DFT results

| Compound | Symmetry | Case | Theory | Remark | Result | expt. |
|---|---|---|---|---|---|---|
| BaSn(BO3)2 | R-3 | (01-12) surface | r²SCAN | - | surface energy 0.83 J/m2 | - |
| tetragonal Cu2VO4 | I41/amd, no. 141 | - | r²SCAN | - | shear modulus μ 35 GPa; Young's modulus 92 GPa | - |
| orthorhombic Ac4Be3O9 | P212121, no. 19 | - | r²SCAN | - | net magnetic moment μ 0.00 μB per atom | - |
| monoclinic Mg2Nb2O7 | C2/m, no. 12 | (010) slab | r²SCAN | - | ionisation energy 7.35 eV | - |
| KNaCdTe2 | Cmc21 | - | r2SCAN+rVV10 | - | bulk modulus B_0 22 GPa | - |
| orthorhombic TlIn2F7 | Immm, no. 71 | (101) slab, another cut | r2SCAN+rVV10 | may be polar | surface energy 1.05 J/m2 | - |
| hexagonal YNb3O6 | P6322, no. 182 | - | HSE | - | calculated bandgap 2.28 eV | - |
| tetragonal BaAu2O2 | I41/amd, no. 141 | - | HSE | - | calculated smallest direct gap 2.52 eV; calculated electronic band gap E_g with SOC included 1.96 eV | - |
| Ag8Ru8O27 | C222 | neutral O vacancy | r²SCAN | - | change in total supercell magnetisation on introducing a vacancy 0.01 μ_B | - |
| trigonal TlSc8Se3S9 | P-3m1, no. 164 | - | r²SCAN | - | mean specific surface energy of the Wulff polyhedron 0.18 J/m2; dominant facet family's share of the equilibrium crystal shape (ECS) area 74 %; flatness of the minimum-surface-energy crystal shape 7.33; elongation of the crystal's equilibrium form 1; formation energy of a 5 nm nanoparticle -1.909 eV per atom | - |
| monoclinic ordered ZrGe0.125Si0.875 | P21/m, no. 11 | - | r²SCAN | - | volume 17.8 A^3/atom | - |
| NdYB2N4 | C2 | (10-1) surface | r²SCAN | - | surface energy 1.44 J/m2 | - |
| Heusler Fe2TiSn | Fm-3m | - | r2SCAN+rVV10 | - | maximum local magnetic moment 2.14 μ_B; saturation magnetization 0.00 T; magnitude of the spin polarisation P at the Fermi energy 0.00 % | - |
| tetragonal Zr2GaBi2Sb | P-4m2, no. 115 | (001) slab | r²SCAN | - | surface energy 0.62 J/m2 | - |
| rhombohedral Ni12Ge4SiTe7 | R3m, no. 160 | - | r²SCAN | - | D_calc 7.08 g/cm3; energy above the convex hull of competing phases 84 meV/atom; E_coh per atom 4.02 eV per atom; DOS at E_F 0.52 per eV per atom | - |
| tistarite (Ti2O3) | - | - | r²SCAN | - | shear modulus μ 96 GPa; Young's modulus 254 GPa | shear modulus = 94.5 GPa |